Calculated properties

We ran MACE-MPA-0 (machine-learned potential) on Mg6Co2Ag in P-3m1 and found that its arithmetic mean of the Voigt and Reuss shear moduli is 21.89 GPa, its modulus of elasticity (Hill average) is 58.49 GPa, its C11 is 103.3 GPa, its C12 is 44.85 GPa, its C13 is 29.16 GPa and its C33 is 121.3 GPa.